Simulation summary

We ran r²SCAN+rVV10 on Tl3Bi2O4Br3 (space group P4/mmm) and found that its mass density is 8.57 g/cc, its energy relative to the most stable decomposition products is -6 meV atom⁻¹ and its energy of cohesion is 3.45 eV/atom.
We ran HSE06 on NaBiHf2O6 (space group Imm2) and found that its total magnetic moment per atom is 0.0 μB per atom.